First-principles data

TaNb3N4 (Imm2), (100) surface, 5.9 Å film by SevenNet-0 (machine-learned potential) -> surface energy σ 1.6 J/m²